DFT results

With GGA-PBE, we obtain for a (0001) film of Li3Bi (about 8 Å thick, with Na for the outermost Li) a valence band maximum below the vacuum level of 1.9 eV. With BLYP+D3(BJ), we obtain for Cu_i^0 in orthorhombic N2OSi2 [Cmc2_1, orthorhombic] (supercell size: 30 atoms) a net spin magnetisation per cell of 0.926 μB and a largest single-site spin moment (m_max) of 0.448 μB.